We ran SCAN on RuPt (#187) (external pressure of 4 GPa) and found that its density of states within about 0.2 eV of the Fermi level is 1.295 states/eV per atom and its mean Fermi velocity is 3.781 10⁵ m/s.

We ran GGA-PBEsol on TiTaMo$_{4}$ (#38) (uniaxially strained by +2.4% along [001]) and found that its density of states within about 0.2 eV of the Fermi level is 0.660 states/eV per atom.

When HfMoN2 (P-6m2) is calculated with GGA-PBE, the density of states within about 0.2 eV of the Fermi level is 0.377 states/eV per atom.

When a nanosheet of MnFeTe$_{2}$ (uniaxially strained in-plane by -1%, normal to a shortest lattice vector) is calculated with GGA-PBE, the density of states within about 0.2 eV of the Fermi level is 0.606 states/eV per atom, the spin polarisation near the Fermi level is 52.12 % and the largest spin moment on one atom is 2.005 μB.

When Hf$_{2}$ZrC$_{2}$N (#156) (+1.2% (0001) biaxial strain) is calculated with SCAN, the density of states within about 0.2 eV of the Fermi level is 0.161 states/eV per atom.

When Ti$_{2}$WMoSi$_{4}$ (#6) is calculated with RPBE, the density of states within about 0.2 eV of the Fermi level is 0.549 states/eV per atom.

We ran GGA-PBE on a sheet of GeIn2Te4 (on the lattice of GeBi2Te4) (remark: doubtful) and found that its density of states within about 0.2 eV of the Fermi level is 0.184 states/eV per atom.

We ran rVV10 on ε-TaN (#189) (-3% (0001) biaxial strain) (remark: doubtful) and found that its density of states within about 0.2 eV of the Fermi level is 0.088 states/eV per atom.

When Janus PtSSe (#156) is calculated with PBE+D3(BJ) (remark: doubtful), the density of states within about 0.2 eV of the Fermi level is 0.149 states/eV per atom.

When Zr$_{4}$CN$_{2}$ (#139) is calculated with GGA-PBEsol, the density of states within about 0.2 eV of the Fermi level is 0.507 states/eV per atom.

When a nanosheet of NbS$_{2}$ (uniaxially strained in-plane by +3%, normal to a shortest lattice vector) is calculated with rSCAN, the density of states within about 0.2 eV of the Fermi level is 0.896 states/eV per atom.

When Au$_{2}$Cu$_{2}$In$_{3}$Sn (#25) is calculated with GGA-PBEsol, the density of states within about 0.2 eV of the Fermi level is 0.333 states/eV per atom.